Computed values

- Au (111) on top of Ba₄Ta₂O₉ (0001): r2SCAN+rVV10 (remark: this method failed a lab check: work of separation) work of separation per unit area 0.342 J/m2
- HoTl (110) on top of Ni₃P (110): r2SCAN+rVV10 work of separation per unit area 2.66 J/m2, shortest interatomic distance across the interface 2.49 angstrom, contact potential difference Φ(HoTl) − Φ(Ni₃P) -1.08 eV
- trigonal SiO₂ (101̄0) on top of Au₂O₃ (010): r2SCAN+rVV10 work of separation per unit area 2.09 J/m2, shortest interatomic distance across the interface 1.67 angstrom, interface dipole barrier 0.433 eV
- LiCoO₂ (0001) on top of trigonal SiO₂ (011̄1), fit 2: r2SCAN+rVV10 work of separation per unit area 0.374 J/m2, shortest interatomic distance across the interface 1.82 angstrom, interface dipole barrier -3.19 eV
- PtSe₂ (0001) on top of AlGaN₂ (110) [wurtzite (10-10)]: r2SCAN+rVV10 (remark: this method failed a lab check: work of separation) work of separation per unit area 0.560 J/m2
- Pb₂ZrTiO₆ (100) [perovskite (110)] on top of TiPtGe (110), fit 2: r2SCAN+rVV10 work of separation per unit area 2.49 J/m2, shortest interatomic distance across the interface 1.84 angstrom, interface dipole barrier -0.402 eV
- LaRh₂ (100) on top of HoTe (100): r2SCAN+rVV10 work of separation per unit area 2.20 J/m2, shortest interatomic distance across the interface 2.51 angstrom, contact potential difference Φ(LaRh₂) − Φ(HoTe) 0.617 eV
- hexagonal YSi₂ (101̄1) on top of Co₂Si (101): r2SCAN+rVV10 work of separation per unit area 3.89 J/m2, shortest interatomic distance across the interface 2.20 angstrom, contact potential difference Φ(YSi₂) − Φ(Co₂Si) -0.843 eV
- ZnGeO₃ (0001) on top of TlAgTe (001): r2SCAN+rVV10 work of separation per unit area 0.751 J/m2, shortest interatomic distance across the interface 2.58 angstrom, interface dipole barrier 0.469 eV
- LaZn (100) on top of orthorhombic perovskite BaTiO₃ (100): r2SCAN+rVV10 (remark: this method failed a lab check: work of separation) work of separation per unit area 3.07 J/m2
- Ba₂HfS₄ (001) on top of BaNiF₆ (101̄0): r2SCAN+rVV10 work of separation per unit area 0.769 J/m2, shortest interatomic distance across the interface 2.48 angstrom, interface dipole barrier -2.75 eV
- F-43m InSb(100) on Fm-3m SrSe(100), fit 2: r2SCAN+rVV10 work of separation per unit area 0.613 J/m2, shortest interatomic distance across the interface 2.87 angstrom, interface dipole barrier 1.16 eV
- Nb (110)/Al₂O₃ (100) (β-gallia type) stack: r2SCAN+rVV10 (remark: this method failed a lab check: a work of adhesion's change between two substrates) interface separation energy 0.840 J/m2, min(W_sep, 2γ_metal) 0.842 J/m2, Young contact angle θ_Y 131 deg
- MnPS₃ (001) on top of K₂Se (111): r2SCAN+rVV10 work of separation per unit area 0.192 J/m2, shortest interatomic distance across the interface 3.25 angstrom, interface dipole barrier 0.986 eV
- rhombohedral MoS₂ (0001) on top of CdAs₂ (100): r2SCAN+rVV10 work of separation per unit area 0.325 J/m2, shortest interatomic distance across the interface 2.76 angstrom, interface dipole barrier 0.252 eV
- Na (110) on top of Y₄C₅ (010): r2SCAN+rVV10 work of separation per unit area 1.04 J/m2, shortest interatomic distance across the interface 2.44 angstrom, contact potential difference Φ(Na) − Φ(Y₄C₅) 0.119 eV
- P6/mmm TaB2(0001) on I-42d ZnGeAs2(110): r2SCAN+rVV10 (remark: this method failed a lab check: work of separation) work of separation per unit area 3.10 J/m2
- Sr₃SnO (100) on top of NdS (100): r2SCAN+rVV10 work of separation per unit area 0.890 J/m2, shortest interatomic distance across the interface 3.09 angstrom, contact potential difference Φ(Sr₃SnO) − Φ(NdS) 0.987 eV
- HfSe₂ (0001) on top of MoO₃ (100): r2SCAN+rVV10 work of separation per unit area 0.179 J/m2, shortest interatomic distance across the interface 3.06 angstrom, interface dipole barrier -0.716 eV
- Sr₄P₂O (110) on top of Nd₂O₃ (0001): r2SCAN+rVV10 work of separation per unit area 0.575 J/m2, shortest interatomic distance across the interface 2.55 angstrom, interface dipole barrier -1.23 eV
- LaRh₂ (111) on top of Ru (0001): r2SCAN+rVV10 work of separation per unit area 3.31 J/m2, shortest interatomic distance across the interface 2.63 angstrom, contact potential difference Φ(LaRh₂) − Φ(Ru) -2.08 eV
- Nb (110)/β-YF3-type YF₃ (010) stack: r2SCAN+rVV10 (remark: this method failed a lab check: a work of adhesion's change between two substrates) interface separation energy 0.700 J/m2, min(W_sep, 2γ_metal) 0.698 J/m2, Young contact angle θ_Y 136 deg
- CaSO₄ (001) on top of MgPSe₃ (0001): r2SCAN+rVV10 work of separation per unit area 0.232 J/m2, shortest interatomic distance across the interface 2.96 angstrom, interface dipole barrier 0.179 eV
- P63/mmc Zr2InN(0001) on P63/mmc ScAl3C3(0001): r2SCAN+rVV10 (remark: this method failed a lab check: work of separation) work of separation per unit area 1.66 J/m2